Calculated properties

HSE06 run on Ag₅InF₈ in I-4, neutral missing silver atom (VAg) (4-fold site), 28-atom simulation cell, with respect to the elemental phases finished: E_f = 0.99 eV
HSE06+D3(BJ) run on HSbS₂ in P-1, neutral missing sulfur atom (VS) (next to 1 H), 32-atom simulation cell, with respect to the elemental phases (remark: doubtful: it includes the strain energy of another functional's geometry) finished: E_f = 1.38 eV
optB88-vdW run on Zr2TiMo3N6 in P312, neutral Ti-on-Mo antisite (site 1 of 3), 36-atom cell, from the pure elements (remark: doubtful: it includes the strain energy of another functional's geometry) finished: E_f = -2.30 eV
SevenNet-l3i5 (machine-learned potential) run on Ti₄AlSiN₂ in P-6m2, neutral missing nitrogen atom (VN), 32-atom simulation cell, with respect to the elemental phases finished: E_f = 3.84 eV
PBEsol run on Zr3Ti3NiSb2 in P31m, neutral Ni-on-Sb antisite, 27-atom cell, from the pure elements finished: E_f = 2.14 eV
r2SCAN run on Sc₄O in Pm-3m, neutral oxygen self-interstitial (Oᵢ), 35-atom supercell, O-rich conditions finished: E_f = -6.62 eV
PBEsol run on CsNa₂CuS₂ in I4mm, neutral missing sulfur atom (VS) (site 2 of 2), 30-atom simulation cell, with respect to the elemental phases finished: E_f = 3.63 eV
BEEF-vdW run on Li6CuB4O10 in P1, neutral O vacancy (site 9 of 10), 42-atom cell, from the pure elements (remark: doubtful: it includes the strain energy of another functional's geometry) finished: E_f = 4.86 eV